Calculated properties

formula  case  method  remark  log10 of the attempt frequency in s⁻¹ at 25 °C, including the zero-point energy factor  common logarithm of the rate constant in s⁻¹ at T = 400 °C, given a molecule neighboring the bond  log10 per-bond rate (s⁻¹, equilibrated with 1 bar of gas, 400 °C)  log10 of the attempt frequency in s⁻¹ at 400 °C, including the zero-point energy factor  common logarithm of the rate constant in s⁻¹ at T = 900 °C, given a molecule neighboring the bond  log10 per-bond rate (s⁻¹, equilibrated with 1 bar of gas, 900 °C)
GeSe2 in non-crystalline form  reaction Se-Se + H2S → Se-SH + H-Se of one molecule with one Se-Se bond, at one 2.36 Å bond picked as typical, with the attacked Se bonded to 1 Se and 1 Ge, and the leaving Se to 1 Ge and 1 Se at an angle of 98° to the bond  transition-state theory on r²SCAN+rVV10  not checked against measurements; a learned potential made the glass; other bonds change too; the highest of 2 saddles; no tunnelling or back reaction  12.4  -2.4  -8.4  12.1  3.7  -2.7